DFT results

Compound; Symmetry; Functional; Remark; Result
NaFeO6I; #149; HISS; -; "harmonic average of the effective mass of holes over crystal directions 2.097 m0; largest atomic spin magnetic moment 1.918 Bohr magnetons"
lithium niobium oxide Li3NbO4; #31; LDA; doubtful; harmonic average of the effective mass of holes over crystal directions 3.402 m0